Relaxed structures from a DFT study of Be on Si's site next to S on C's site in SiC (P63mc); 4H polytype, on the hexagonal site of Si and the quasi-cubic site of C

They can include metastable forms, forms that only their symmetry keeps from distorting, and reference structures, such as a clean host or a free molecule. Many lattices were held, and may come from another functional. Learned potentials proposed many of the starting structures, and made any amorphous part.

A supercell with the defect (1 Be, 79 C, 1 S and 79 Si atoms, charge +1, net moment 1 μB), relaxed in HSE06:
160
Lattice="-6.1558 10.6622 0 7.6948 -2.6655 -10.0772 -12.3116 -5.3311 0" pbc="T T T"
Si 0.003 0.001 -10.076
Si -1.525 2.657 -10.05
Si 1.539 2.665 -10.075
Si -0.001 5.326 -10.075
C -6.152 -5.328 -8.19
C -3.076 -5.329 -8.186
C -7.696 -2.678 -8.191
C -4.619 -2.666 -8.188
C -1.544 -2.663 -8.192
C 1.542 -2.663 -8.187
C 4.624 -2.656 -8.191
C -3.076 -0.117 -8.229
C -9.24 -0.001 -8.188
C -6.18 -0.026 -8.193
C 0.01 0.003 -8.187
C 3.082 -0.002 -8.188
S -4.535 2.596 -8.188
C -10.785 2.67 -8.19
C -7.724 2.669 -8.192
C -1.5 2.658 -8.19
C 1.556 2.664 -8.187
C -6.169 5.347 -8.191
C -0.003 5.331 -8.186
C -3.059 5.351 -8.191
Si -4.621 -6.217 -7.558
Si -6.16 -3.557 -7.556
Si -3.082 -3.549 -7.554
Si -7.723 -0.92 -7.557
Si 1.543 -0.883 -7.557
Si 4.62 -0.882 -7.559
Si -9.272 1.772 -7.557
Si 0.006 1.79 -7.559
Si 3.077 1.771 -7.558
Si -1.529 4.412 -7.55
Si 1.532 4.436 -7.558
Si -3.062 7.136 -7.557
Si -0.006 7.105 -7.558
Si -0.005 -3.523 -7.549
Si -4.629 -0.887 -7.535
Si -1.515 -0.874 -7.538
Si -6.357 1.662 -7.475
Si -7.705 4.447 -7.544
Si -4.607 4.662 -7.475
Be -2.794 1.764 -7.382
C -7.696 -6.219 -5.663
C -9.236 -3.556 -5.663
C -6.158 -3.553 -5.662
C -3.08 -3.551 -5.662
C -10.776 -0.891 -5.662
C -7.701 -0.891 -5.664
C -4.622 -0.884 -5.654
C -1.537 -0.888 -5.655
C 1.536 -0.891 -5.664
C -12.316 1.775 -5.664
C -9.24 1.776 -5.664
C 0.004 1.777 -5.659
C -10.775 4.443 -5.663
C -7.695 4.441 -5.657
C -1.542 4.437 -5.657
C -6.16 7.109 -5.659
C -3.081 7.108 -5.664
C -6.177 1.768 -5.638
C -3.065 1.767 -5.633
C -4.62 4.457 -5.639
Si -6.157 -5.329 -5.046
Si -7.7 -2.667 -5.045
Si -4.618 -2.661 -5.042
Si -1.542 -2.659 -5.033
Si -9.241 -0.003 -5.04
Si -6.162 -0.016 -5.019
Si -3.074 0.017 -5.034
Si 0.002 0.006 -5.037
Si 3.073 -0.001 -5.047
Si -4.591 2.646 -5.045
Si -10.778 2.665 -5.047
Si -7.713 2.671 -5.019
Si -1.544 2.652 -5.034
Si 1.536 2.664 -5.039
Si -9.236 5.335 -5.043
Si -6.168 5.34 -5.018
Si -3.061 5.336 -5.023
Si -0.002 5.327 -5.041
Si -4.618 8 -5.037
Si -1.541 7.996 -5.047
C -9.241 -5.333 -3.157
C -7.696 -2.658 -3.156
C -4.615 -2.658 -3.155
C -9.233 0.001 -3.15
C -13.859 2.66 -3.159
C -10.769 2.663 -3.159
C -4.622 2.667 -3.153
C -9.227 5.331 -3.159
C -10.772 -2.664 -3.147
C -12.312 0 -3.15
C -6.158 -0.001 -3.14
C -3.078 -0.005 -3.141
C -0.001 0 -3.147
C -7.698 2.667 -3.141
C -1.532 2.668 -3.139
C -12.312 5.332 -3.145
C -6.157 5.333 -3.141
C -3.078 5.331 -3.142
C -7.695 7.997 -3.147
C -4.619 7.996 -3.149
Si -7.715 -4.431 -2.557
Si -12.314 3.532 -2.561
Si -10.75 6.232 -2.553
Si -10.778 -4.439 -2.523
Si -12.31 -1.776 -2.517
Si -9.237 -1.774 -2.523
Si -6.154 -1.776 -2.522
Si -3.074 -1.773 -2.517
Si -13.85 0.885 -2.521
Si -10.773 0.887 -2.529
Si -7.696 0.89 -2.516
Si -4.612 0.89 -2.519
Si -1.539 0.891 -2.519
Si -3.075 3.55 -2.52
Si -15.394 3.554 -2.528
Si -9.233 3.559 -2.52
Si -6.154 3.555 -2.515
Si -7.692 6.224 -2.514
Si -4.616 6.221 -2.516
Si -6.157 8.888 -2.519
C -12.316 3.532 -0.66
C -13.87 6.231 -0.651
C -10.749 6.231 -0.652
C -10.773 -4.441 -0.623
C -12.308 -1.773 -0.619
C -9.232 -1.775 -0.623
C -6.154 -1.775 -0.624
C -13.85 0.888 -0.623
C -10.773 0.885 -0.631
C -7.694 0.89 -0.621
C -4.615 0.89 -0.623
C -1.537 0.89 -0.623
C -15.393 3.554 -0.628
C -9.231 3.557 -0.628
C -6.154 3.555 -0.621
C -3.078 3.553 -0.624
C -7.693 6.22 -0.626
C -4.615 6.22 -0.623
C -9.232 8.885 -0.62
C -6.157 8.886 -0.622
Si -12.308 5.332 -0.289
Si -10.774 -2.663 -0.001
Si -7.693 -2.652 -0.014
Si -12.312 0.002 -0.001
Si -9.233 0.005 -0.006
Si -6.154 0.005 -0.003
Si -3.076 0.003 -0.005
Si -0.006 -0.001 -0.004
Si -13.866 2.658 -0.015
Si -10.76 2.671 -0.018
Si -4.617 2.666 -0.001
Si -1.539 2.667 -0.004
Si -15.403 5.324 -0.014
Si -3.081 5.326 -0.004
Si -10.77 8.007 -0.01
Si -4.625 7.993 -0.003
